Within r²SCAN, orthorhombic NiPd3Au3Al [C222] (remark: doubtful) is found to have a near-Fermi-level density of states (DOS, window half-width ≈ 0.4 eV) of 0.464 states/eV per atom. Within optB86b-vdW, rhombohedral Y2SiSe [R-3m] (remark: doubtful: it includes the strain energy of another functional's geometry) is found to have a formation enthalpy of -1.39 eV/atom. rhombohedral Ge3Bi2Te6 [R-3m] was studied in HSE, where its calculated minimum direct energy gap equals 1.013 eV. Experiment gives it a band gap of 0.24 eV (0 K). SrFeSn2Ge [I4mm] was studied in GGA-PBEsol, where its transverse sound velocity vt of the polycrystalline aggregate equals 1.953 km/s and its elastic Debye temperature θD equals 231.4 K. Within HSE, orthorhombic IrF4 [Fdd2] (under 2.5 GPa pressure) is found to have a magnetic moment of 0.20 μB/atom. Within HSE06+D3, 1T-PtS2 (biaxially strained by +2% in the (10-10) plane) is found to have a me* of 0.33 m₀. Ni7Si [P-6m2] was studied in r²SCAN (remark: doubtful), where its stiffness matrix element C44 equals 62.80 GPa, its atomic orbital magnetic moment (most magnetic element) equals 0.037 μB, its Poisson's ratio (Hill) equals 0.327, its longitudinal wave speed cL in a polycrystal equals 6.233 km/s, its transverse sound velocity vt of the polycrystalline aggregate equals 3.159 km/s and its elastic Debye temperature θD equals 481.5 K. Within r2SCAN+rVV10, trigonal ZrSn4S7Se3 [P3m1] is found to have a volume per atom of 23.9 Å3/atom. monoclinic Y3Ru2Zn4 [C2/m] (biaxially strained by +3% in the (001) plane, cell otherwise fixed) was studied in r²SCAN, where its near-Fermi-level density of states (DOS, window half-width ≈ 0.2 eV) equals 0.618 states/eV per atom, its E_strained − E_unstrained equals 20.69 meV atom⁻¹ and its mean in-plane stress (negative in compression) equals 5.253 GPa. Within HSE06+D3(BJ), monoclinic Sb4SSeTe4 [Cm] (remark: doubtful: it includes the strain energy of another functional's geometry) is found to have a formation enthalpy of -0.15 eV/atom. Within r²SCAN, TiPdNiAl [P-6m2] (-2% biaxial strain in the (10-10) plane) is found to have an E_strained − E_unstrained of 10.83 meV atom⁻¹ and a mean in-plane stress (negative in compression) of -5.957 GPa. Within GGA-PBEsol, tetragonal Fe4Co2PdNi [P4mm] (under 6 GPa pressure) is found to have a near-Fermi-level density of states (DOS, window half-width ≈ 0.2 eV) of 0.938 states/eV per atom, a spin polarisation near the Fermi level of -66.97 % and a largest atomic spin magnetic moment of 2.779 μB.